Calculated properties

crystal  functional  d(Sn–C) of the new bond in the first product [angstrom]  Sn–C Mayer bond order in the first product (new bond)  q_Hirshfeld(Sn) in product 1 [e]  Al–Cl internuclear separation for the new bond in the second-listed product [angstrom]  Mayer bond order of the new Al-Cl bond in the second product  Hirshfeld charge of the aluminum atom in the second product [e]
the gas-phase ligand exchange Sn(CH3)3Cl + Al(CH3)3 → Sn(CH3)4 + Al(CH3)2Cl  ωB97X-D3(BJ)  2.14  1.02  0.52  2.11  1.14  0.58